DFT results

We ran r2SCAN on a neutral Nb vacancy (V_{Nb}) (site 2 of 2) in Nb4GaC2 in R-3m, No. 166 (simulation box of 28 atoms) and found that its density of states within about 0.4 eV of the Fermi level is 0.408 states/eV per atom.
We ran PBEsol on a (10-10) slab of CdO (around 13 Å in thickness) and found that its lattice constant a is 3.624 Å, its lattice constant b is 5.656 Å, its mean distance to the nearest neighbour is 2.137 Å and its height between the outermost atoms is 10.51 Å.
When ScNi4Au in F-43m, No. 216 is calculated with r²SCAN+rVV10, the density of states within about 0.4 eV of the Fermi level is 1.000 states/eV per atom.
We ran HSEsol on La substituting for Sc (14-fold site) in Sc3CAs in Cmcm (16.7% La) and found that its density of states within about 0.4 eV of the Fermi level is 0.566 states/eV per atom.